r²SCAN predicts that an O atom (bonded to 2 Ga and 1 Zn; 3.51 Å from the defect) at interstitial H (charge -1; as a hydroxyl; nearest metals Ga at 2.4 Å, Zn at 2.5 Å, Ga at 2.5 Å, Zn at 2.7 Å and Zn at 2.8 Å) in a-InGaZnO4 model prepared by cooling at 3 K/ps (remark: not checked against measurements; a learned potential made the glass; it may ionize in a larger cell; metals trap two of the electrons, and in HSE06 such forms are almost never as stable as charge +1; includes a lasting rearrangement of the glass; without the cell's charged background, about 0.2 eV higher per unit of positive charge; with the core hole its sign may differ) has an initial-state O 1s binding-energy shift (relative to its element's mean in the defect-free film) of -0.50 eV and an initial-state O 1s binding-energy shift (relative to the same atom without the defect) of -0.11 eV.